Formula  Case  experimental value  Theory  Calculated smallest direct gap [eV]
A-lanthanum(III) oxide  +3% (0001) biaxial strain, out-of-plane dimension fixed  La2O3 (C-form, Ia-3): optical gap = 5.6 eV (film, onset of strong absorption, UV absorption edge)  DFT-HSE06  5.426